Simulation summary

PBEsol predicts that the band of the symmetric B-H stretch of BH2 bonded to Si (one mode per cell) at the reacting site after the step BH3(g) → BH2* + H* (at two bonded surface atoms (bare Si and bare Si)) on otherwise hydrogen-terminated Si(110) surface (1.3 nm² cell) (remark: not checked against measurements; the product may have lower forms) has an absolute IR intensity A per cell (E-field perpendicular to the surface) of 15 km/mol.